La on Hf's site in monoclinic HfO2 in P21/c (net spin 1 μB at charge 0 and 0 μB at charge -1) was studied in r2SCAN meta-GGA (remark: this method missed its lab check), where its ε(0/1−) − E_v equals 0.16 eV and its E_c − ε(0/1−) equals 4.43 eV.
Within HSE06 hybrid DFT, the Nb_C defect in 4H-SiC (on the 2a site with 4 Si neighbours at a mean 1.89 Å) (remark: less sure for a partly filled d or f shell; a charge may not be stable; the host's gap may be too narrow) is found to have an ε(3+/2+) − E_v of 0.26 eV, an E_c − ε(3+/2+) of 2.88 eV, an ε(1+/0) − E_v of 2.49 eV, an E_c − ε(1+/0) of 0.65 eV, an ε(0/1−) − E_v of 2.64 eV and an E_c − ε(0/1−) of 0.50 eV.